{"formula": "(P3N5H5Cl4)(P2O2NCl4)", "sg": "P-1", "xc": "r²SCAN+rVV10", "average partial charge on phosphorus by Bader partitioning [e]": 3.44, "average partial charge on oxygen by Bader partitioning [e]": -1.50, "average partial charge on nitrogen by Bader partitioning [e]": -1.97, "average partial charge on hydrogen by Bader partitioning [e]": 0.51, "average partial charge on chlorine by Bader partitioning [e]": -0.62}
{"formula": "MgO", "sg": "Fm-3m", "xc": "DFT (r2SCAN)", "average partial charge on magnesium by Bader partitioning [e]": 1.74, "average partial charge on oxygen by Bader partitioning [e]": -1.74}
{"formula": "intermetallic TiV₂", "sg": "#139", "xc": "DFT (r2SCAN)", "average partial charge on titanium by Bader partitioning [e]": 0.76, "average partial charge on vanadium by Bader partitioning [e]": -0.38}
{"formula": "intermetallic Sr₃Zn₃Ga₂", "sg": "#63", "xc": "DFT (r2SCAN)", "average partial charge on strontium by Bader partitioning [e]": 1.29, "average partial charge on zinc by Bader partitioning [e]": -0.71, "average partial charge on gallium by Bader partitioning [e]": -0.87}
{"formula": "As1 I6 Mn1 Tl1", "sg": "#149", "xc": "r²SCAN+U+rVV10", "average partial charge on thallium by Bader partitioning [e]": 0.61, "average partial charge on manganese by Bader partitioning [e]": 1.21, "average partial charge on arsenic by Bader partitioning [e]": 0.67, "average partial charge on iodine by Bader partitioning [e]": -0.42}
{"formula": "intermetallic CaPd₃Ga₅", "sg": "#63", "xc": "DFT (r2SCAN)", "average partial charge on calcium by Bader partitioning [e]": 1.48, "average partial charge on palladium by Bader partitioning [e]": -0.97, "average partial charge on gallium by Bader partitioning [e]": 0.29}
{"formula": "intermetallic Ba₂RhPtBi₄", "sg": "#38", "xc": "r²SCAN+rVV10", "average partial charge on barium by Bader partitioning [e]": 1.28, "average partial charge on rhodium by Bader partitioning [e]": -0.74, "average partial charge on platinum by Bader partitioning [e]": -1.03, "average partial charge on bismuth by Bader partitioning [e]": -0.20}
{"formula": "rubidium aluminum hydride RbAlH₂", "sg": "#62", "xc": "DFT (r2SCAN)", "average partial charge on rubidium by Bader partitioning [e]": 0.81, "average partial charge on aluminum by Bader partitioning [e]": 0.81, "average partial charge on hydrogen by Bader partitioning [e]": -0.81}
{"formula": "intermetallic Ca₂CuGa₃", "sg": "#8", "xc": "DFT (r2SCAN)", "average partial charge on calcium by Bader partitioning [e]": 1.35, "average partial charge on copper by Bader partitioning [e]": -0.69, "average partial charge on gallium by Bader partitioning [e]": -0.67}
{"formula": "nickel platinum silicide Ni₅Pt₂Si₃", "sg": "#36", "xc": "DFT (r2SCAN)", "average partial charge on nickel by Bader partitioning [e]": -0.18, "average partial charge on platinum by Bader partitioning [e]": -0.76, "average partial charge on silicon by Bader partitioning [e]": 0.82}
{"formula": "C₁₃H₁₁Br₂NO₃S₂", "sg": "#2", "xc": "r²SCAN+rVV10", "average partial charge on carbon by Bader partitioning [e]": 0.21, "average partial charge on hydrogen by Bader partitioning [e]": 0.17, "average partial charge on oxygen by Bader partitioning [e]": -1.23, "average partial charge on nitrogen by Bader partitioning [e]": -1.34, "average partial charge on sulfur by Bader partitioning [e]": 0.25, "average partial charge on bromine by Bader partitioning [e]": -0.06}
{"formula": "intermetallic FeNi₅Rh₄", "sg": "#12", "xc": "DFT (r2SCAN)", "average partial charge on iron by Bader partitioning [e]": 0.67, "average partial charge on nickel by Bader partitioning [e]": 0.11, "average partial charge on rhodium by Bader partitioning [e]": -0.31}
{"formula": "Cl4 H1 Tl3", "sg": "#31", "xc": "r²SCAN+rVV10", "average partial charge on thallium by Bader partitioning [e]": 0.72, "average partial charge on hydrogen by Bader partitioning [e]": 0.42, "average partial charge on chlorine by Bader partitioning [e]": -0.65}
{"formula": "calcium antimonide Ca₃Sb₂", "sg": "#62", "xc": "r²SCAN+rVV10", "average partial charge on calcium by Bader partitioning [e]": 1.39, "average partial charge on antimony by Bader partitioning [e]": -2.09}
{"formula": "intermetallic V₄Zn₅", "sg": "#139", "xc": "DFT (r2SCAN)", "average partial charge on vanadium by Bader partitioning [e]": 0.42, "average partial charge on zinc by Bader partitioning [e]": -0.34}
{"formula": "B12 Be1 C2", "sg": "#166", "xc": "DFT (r2SCAN)", "average partial charge on beryllium by Bader partitioning [e]": 1.71, "average partial charge on boron by Bader partitioning [e]": 0.27, "average partial charge on carbon by Bader partitioning [e]": -2.47}
{"formula": "Ag3TeS4", "sg": "Pmn21", "xc": "r²SCAN+rVV10", "average partial charge on silver by Bader partitioning [e]": 0.46, "average partial charge on tellurium by Bader partitioning [e]": 1.20, "average partial charge on sulfur by Bader partitioning [e]": -0.64}
{"formula": "magnesium zinc sulfide MgZn₃S₄", "sg": "#121", "xc": "DFT (r2SCAN)", "average partial charge on magnesium by Bader partitioning [e]": 1.67, "average partial charge on zinc by Bader partitioning [e]": 0.96, "average partial charge on sulfur by Bader partitioning [e]": -1.14}
{"formula": "calcium iron oxide Ca₂Fe₂₂O₃₃", "sg": "#1", "xc": "r²SCAN+U", "average partial charge on calcium by Bader partitioning [e]": 1.62, "average partial charge on iron by Bader partitioning [e]": 1.80, "average partial charge on oxygen by Bader partitioning [e]": -1.30}
{"formula": "Sr3Pd7Al2", "sg": "R-3m", "xc": "DFT (r2SCAN)", "average partial charge on strontium by Bader partitioning [e]": 1.34, "average partial charge on palladium by Bader partitioning [e]": -1.08, "average partial charge on aluminum by Bader partitioning [e]": 1.75}
{"formula": "intermetallic Y₂RhIrGa₂", "sg": "#26", "xc": "DFT (r2SCAN)", "average partial charge on yttrium by Bader partitioning [e]": 1.68, "average partial charge on rhodium by Bader partitioning [e]": -1.37, "average partial charge on iridium by Bader partitioning [e]": -1.80, "average partial charge on gallium by Bader partitioning [e]": -0.10}
{"formula": "magnesium thorium selenide MgThSe₃", "sg": "#63", "xc": "DFT (r2SCAN)", "average partial charge on magnesium by Bader partitioning [e]": 1.68, "average partial charge on thorium by Bader partitioning [e]": 2.25, "average partial charge on selenium by Bader partitioning [e]": -1.31}
{"formula": "intermetallic La₂Au₂Sn", "sg": "#127", "xc": "DFT (r2SCAN)", "average partial charge on lanthanum by Bader partitioning [e]": 1.55, "average partial charge on gold by Bader partitioning [e]": -1.26, "average partial charge on tin by Bader partitioning [e]": -0.60}
{"formula": "francium nickel fluoride Fr₂NiF₅", "sg": "#123", "xc": "r²SCAN+U", "average partial charge on francium by Bader partitioning [e]": 0.95, "average partial charge on nickel by Bader partitioning [e]": 1.72, "average partial charge on fluorine by Bader partitioning [e]": -0.72}
{"formula": "intermetallic Ir₂GaAl", "sg": "#225", "xc": "DFT (r2SCAN)", "average partial charge on iridium by Bader partitioning [e]": -1.59, "average partial charge on gallium by Bader partitioning [e]": 0.90, "average partial charge on aluminum by Bader partitioning [e]": 2.27}
{"formula": "tungsten oxide WO₃", "sg": "#167", "xc": "DFT (r2SCAN)", "average partial charge on tungsten by Bader partitioning [e]": 3.25, "average partial charge on oxygen by Bader partitioning [e]": -1.08}
{"formula": "lithium uranium tin chloride Li₂USnCl₈", "sg": "#2", "xc": "r²SCAN+U", "average partial charge on lithium by Bader partitioning [e]": 0.90, "average partial charge on uranium by Bader partitioning [e]": 2.44, "average partial charge on tin by Bader partitioning [e]": 1.38, "average partial charge on chlorine by Bader partitioning [e]": -0.70}
{"formula": "Cl4 K1 O1 V1", "sg": "#5", "xc": "r²SCAN+rVV10", "average partial charge on potassium by Bader partitioning [e]": 0.87, "average partial charge on vanadium by Bader partitioning [e]": 2.08, "average partial charge on oxygen by Bader partitioning [e]": -0.75, "average partial charge on chlorine by Bader partitioning [e]": -0.55}
{"formula": "intermetallic FePt₆Zn₅", "sg": "#71", "xc": "DFT (r2SCAN)", "average partial charge on iron by Bader partitioning [e]": 0.92, "average partial charge on platinum by Bader partitioning [e]": -0.70, "average partial charge on zinc by Bader partitioning [e]": 0.66}
{"formula": "intermetallic Y₃Au₂Al₃", "sg": "#189", "xc": "DFT (r2SCAN)", "average partial charge on yttrium by Bader partitioning [e]": 1.66, "average partial charge on gold by Bader partitioning [e]": -2.03, "average partial charge on aluminum by Bader partitioning [e]": -0.30}
{"formula": "SrCaPt2Sn4", "sg": "Amm2", "xc": "DFT (r2SCAN)", "average partial charge on strontium by Bader partitioning [e]": 1.36, "average partial charge on calcium by Bader partitioning [e]": 1.40, "average partial charge on platinum by Bader partitioning [e]": -1.46, "average partial charge on tin by Bader partitioning [e]": 0.04}
{"formula": "LaPd8Ga4", "sg": "I4/mmm", "xc": "DFT (r2SCAN)", "average partial charge on lanthanum by Bader partitioning [e]": 1.64, "average partial charge on palladium by Bader partitioning [e]": -0.43, "average partial charge on gallium by Bader partitioning [e]": 0.45}